Calculated properties

LAK on r²SCAN geometries run on amorphous InGaZnO4 of low density (4.75 g/cm³), H atom (neighbours Ga at 1.54 Å (which has 3 O); nearest O at 2.78 and 2.96 Å) at interstitial H (charge -1; as H on metal; nearest metals Ga at 1.5 Å and In at 3.3 Å) (remark: such values missed their lab check, which had only other elements; a learned potential made the glass; usually not the lowest form at this charge) finished: quadrupole coupling C_Q of ²H = 0.081 MHz, field-gradient asymmetry η = 0.03